Calculated properties

* Al* + NiCl2* → NiCl* + AlCl* on Al-terminated Ni2Al3(10-11): r2SCAN+rVV10//rev-vdW-DF2 (remark: the same calculation in rev-vdW-DF2 missed its lab check; the saddle is only one stage's, and another may be higher; DFT didn't follow the whole path) activation barrier with respect to the separately adsorbed reactants 0.93 eV
* reaction N2H4* + Br* → NH2NH* + HBr* on the Hf/N-terminated HfN(100) surface: rev-vdW-DF2 (remark: this method missed its lab check; freeing the products takes more than this barrier; the path's real top is probably higher; probably too high; only an estimate, as no saddle converged; a reactant or product has no intact minimum) activation barrier with respect to the separately adsorbed reactants 1.68 eV